crystal, system, functional, remark, initial-state Ga 1s binding energy relative to the average for gallium in the defect-free film [eV], defect-induced initial-state shift in the Ga 1s binding energy of the same atom [eV]
amorphous InGaZnO4 generated with a cooling rate of 270 K/ps, "Ga atom (bonded to 4 O; 3.58 Å from the defect) at an O vacancy (charge 0; the missing O was bonded to 1 In and 2 Zn; nearest metals Zn at 1.7 Å, Zn at 1.7 Å, In at 2.5 Å, Ga at 3.6 Å and Zn at 3.6 Å)", r2SCAN meta-GGA, not checked against measurements; a learned potential made the glass; with the core hole its sign may differ, 0.14, 0.04